DFT results

Al3Ni2Y [Cmcm] by r²SCAN => electrons per atom (filled shells, Y 4d) 2.2, band centre from the Fermi level (filled shells, Y 4d) -2.15 eV, electrons per atom (filled shells, Ni 3d) 8.9, band centre from the Fermi level (filled shells, Ni 3d) -2.35 eV, electrons per atom (filled shells, Al 3p) 2.4, band centre from the Fermi level (filled shells, Al 3p) -3.44 eV
BNi6SiY2 [R-3m] by r²SCAN => interband ε2 (3 eV) 9.7, interband ε2 (5 eV) 7.4
Ag2Pd5Ti [I4/mmm] by r²SCAN => volume 15.4 Å³ per atom
C4H20MnN2O10S2 [P-1] by HSE => calculated least direct gap 5.95 eV